DFT results

NbSi2 in P6_222, #180, random vacancies on the Si sublattice, 12.2 per 100 lattice sites, or 18% of the Si sites by GGA-PBEsol (remark: many defects may have changed form on relaxing; not fully relaxed) -> typical distance from Nb to the nearest Nb 3.13 Å, typical distance from Nb to the nearest Si 2.57 Å, typical distance from Si to the nearest Si 2.52 Å